* S1 Se3 Zn4 [P-43m, No. 215]: Stillinger-Weber (force field) mixing enthalpy with respect to F-43m ZnSe and F-43m ZnS 5.828 meV per atom
* Zn2SeS [P-4m2]: r²SCAN (remark: doubtful: it includes the strain energy of another functional's geometry) mixing enthalpy with respect to F-43m ZnSe and F-43m ZnS 10.12 meV per atom